First-principles data

Formula & Space group & Theory & Result \\
\hline
monoclinic francium fluoride FrF$_{5}$ & C2/c & DFT-r2SCAN & mean Fr Bader volume 38.6 Å^3; mean F Bader volume 14.4 Å^3 \\
tetragonal intermetallic Th$_{2}$Ga & I4/mcm & DFT-r2SCAN & mean Th Bader volume 29.9 Å^3; mean Ga Bader volume 23.5 Å^3 \\
cubic magnesium rhodium nitride Mg$_{2}$Rh$_{6}$N & Fm$\bar{3}$m & DFT-r2SCAN & mean Mg Bader volume 5.1 Å^3; mean Rh Bader volume 17.3 Å^3; mean N Bader volume 7.0 Å^3 \\
orthorhombic Ta$_{3}$GeB & Cmcm & DFT-r2SCAN & mean Ta Bader volume 14.8 Å^3; mean Ge Bader volume 18.7 Å^3; mean B Bader volume 11.9 Å^3 \\
monoclinic BaSr$_{2}$GeI$_{8}$ & P2/m & r²SCAN+rVV10 & mean Ba Bader volume 29.7 Å^3; mean Sr Bader volume 20.8 Å^3; mean Ge Bader volume 19.7 Å^3; mean I Bader volume 54.7 Å^3 \\
trigonal KTa(PO$_{4}$)$_{2}$ & P$\bar{3}$ & DFT-r2SCAN & mean K Bader volume 22.1 Å^3; mean Ta Bader volume 8.8 Å^3; mean P Bader volume 2.9 Å^3; mean O Bader volume 17.0 Å^3 \\
tetragonal intermetallic Hf$_{2}$ZrGa$_{4}$ & I4/mmm & DFT-r2SCAN & mean Hf Bader volume 15.7 Å^3; mean Zr Bader volume 17.2 Å^3; mean Ga Bader volume 19.9 Å^3 \\
trigonal KMgNiAtO$_{6}$ & P312 & r²SCAN+U & mean K Bader volume 21.2 Å^3; mean Mg Bader volume 4.6 Å^3; mean Ni Bader volume 9.2 Å^3; mean At Bader volume 11.5 Å^3; mean O Bader volume 16.0 Å^3 \\
tetragonal intermetallic Ni$_{2}$PdZn$_{3}$ & P4/mmm & DFT-r2SCAN & mean Ni Bader volume 12.3 Å^3; mean Pd Bader volume 16.0 Å^3; mean Zn Bader volume 11.2 Å^3 \\
Sc4Al3Ge & Pmm2 & DFT-r2SCAN & mean Sc Bader volume 13.1 Å^3; mean Al Bader volume 26.8 Å^3; mean Ge Bader volume 31.9 Å^3 \\
monoclinic intermetallic RbAu$_{2}$Pb$_{2}$ & C2/m & DFT-r2SCAN & mean Rb Bader volume 29.0 Å^3; mean Au Bader volume 28.6 Å^3; mean Pb Bader volume 34.1 Å^3 \\
DyRh3B2 & P6/mmm & DFT-r2SCAN & mean Dy Bader volume 15.0 Å^3; mean Rh Bader volume 15.8 Å^3; mean B Bader volume 7.8 Å^3 \\
AgMnSnS4 & Imma & DFT-r2SCAN & mean Ag Bader volume 21.6 Å^3; mean Mn Bader volume 10.6 Å^3; mean Sn Bader volume 14.8 Å^3; mean S Bader volume 25.0 Å^3 \\
IrAsS & Pmn21 & DFT-r2SCAN & mean Ir Bader volume 17.4 Å^3; mean As Bader volume 16.1 Å^3; mean S Bader volume 17.3 Å^3 \\
orthorhombic titanium palladium nitride Ti$_{4}$PdN$_{2}$ & Cmcm & DFT-r2SCAN & mean Ti Bader volume 10.0 Å^3; mean Pd Bader volume 23.3 Å^3; mean N Bader volume 12.0 Å^3 \\
monoclinic tin vanadium fluoride Sn$_{2}$VF$_{8}$ & C2/m & r²SCAN+U+rVV10 & mean Sn Bader volume 21.1 Å^3; mean V Bader volume 6.5 Å^3; mean F Bader volume 14.4 Å^3 \\